DFT results

AM05 run on ordered Mg0.5Zn0.5O (100) surface (C2/m), 6.4 Å thin film finished: ionization potential = 4.96 eV
PW91 run on wurtzite CdTe (P63mc), (10-10) surface, 15.9 Å film (remark: doubtful: it includes the strain energy of another functional's geometry) finished: surface energy = 0.19 J/m²